First-principles data

crystal & symmetry & system & theory & remark & ΔE_COOH* − ΔE_HCOO* calculated with RPBE [eV] \\
\hline
tetragonal CuZnS$_2$ & I$\bar{4}$2d, no. 122 & slab: large & RPBE & −1.06 eV on another face & -0.60 \\